Computed values

DFT-PBEsol run on V/Mo(100) (single adatom) finished: distance to the nearest Mo atom (at its lowest site) = 2.46 Å, height above the clean surface's outermost atom (at its lowest site) = 1.32 Å, Bader charge (at its lowest site) = 0.22 e, magnitude of its Hirshfeld spin moment (at its lowest site) = 0.00 μB